Calculated properties

crystal; symmetry; system; method; result
Mn2OF3; C2/m, No. 12; -; r²SCAN+rVV10; magnetic moment 0.00 μB per atom
BaLaMnMoO6; R3, No. 146; -; r²SCAN+U; magnetic moment 0.00 μB per atom
CeOs2B2C; I4/mmm; (112) surface; DFT (r2SCAN); surface formation energy 1.66 J/m²
Gd2PtTl; P4/mmm, No. 123; -; DFT (r2SCAN); ΔH_f -0.85 eV atom⁻¹
TiRuOsGe; P4/nmm, No. 129; -; DFT-PBE; average volume per atom 14.2 Å^3/atom
Li2W2P3Cl; P6_3/mmc, No. 194; -; DFT (r2SCAN); bulk modulus K 92 GPa
SrFe2O4; P6_322, No. 182; -; r²SCAN+U; "largest atomic magnetic moment 3.60 μB; magnetic polarization J 0.00 T; min(E_non-FM) − E_FM -369.6 meV per magnetic atom"
Cu2FeTiS4; P-4m2, No. 115; -; DFT (r2SCAN); "theoretical density 3.99 g/cc; cohesive energy per atom 4.37 eV atom⁻¹; density of states at the Fermi energy 0.376 per eV per atom"
PbVO3; P4mm, No. 99; -; DFT (r2SCAN); bulk modulus K 65 GPa
tolovkite (IrSbS); P2_13, No. 198; -; DFT (r2SCAN); r2SCAN electronic dielectric constant 14.60
KCr(SO4)2; P-3, No. 147; -; hybrid DFT (HSE06); "spin-alignment-induced bandgap narrowing in HSE06 0.04 eV; HSE06 band gap in the ferromagnetic state 5.03 eV"
NiRhO(AsO4); C2/c, No. 15; -; DFT (r2SCAN); ΔH_f -1.14 eV atom⁻¹
La2MnAl; Fm-3m, No. 225; -; DFT (r2SCAN); calculated band gap E_g 0.00 eV
Li6SmRh; P4mm; -; DFT (r2SCAN); "theoretical density 2.93 g/cc; E_hull (compound itself excluded from the hull) 45 meV atom⁻¹; density of states at the Fermi energy 0.44 per eV per atom"
Ca3Rh8B6; Fmmm; -; DFT (r2SCAN); ΔH_f -0.70 eV atom⁻¹
NbTcB; Cmcm, No. 63; -; DFT (r2SCAN); average volume per atom 12.4 Å^3/atom
half-Heusler ScAuSn; F-43m; -; r²SCAN with spin-orbit coupling; E_inv (r2SCAN, negative for inverted bands) 1.81 eV
Na2CrF4; P2_1/c, No. 14; -; r²SCAN+U fit to orders, Monte Carlo; Curie temperature from energy mapping 8 K
Mg2SeS; R-3m; -; hybrid DFT (HSE06); calculated minimum direct band gap 3.75 eV
Cs2PbCdBr6; Fm-3m, No. 225; -; r²SCAN+rVV10; magnetic moment 0.00 μB per atom
LiMnO4; Cmcm, No. 63; -; DFT (r2SCAN); "theoretical density 2.93 g/cc; E_hull (compound itself excluded from the hull) 146 meV atom⁻¹; cohesive energy per atom 4.20 eV atom⁻¹"
Ba2CuO4; I4/mmm, No. 139; -; DFT (r2SCAN); average volume per atom 14.8 Å^3/atom
GdTh2As2Te; P63/mmc; -; DFT-PBE; "theoretical density 8.82 g/cc; E_hull (compound itself excluded from the hull) 69 meV atom⁻¹; cohesive energy per atom 5.44 eV atom⁻¹; density of states at the Fermi energy 0.75 per eV per atom"
Na2HgF4; Pbam, No. 55; -; hybrid DFT (HSE06); calculated minimum direct band gap 4.21 eV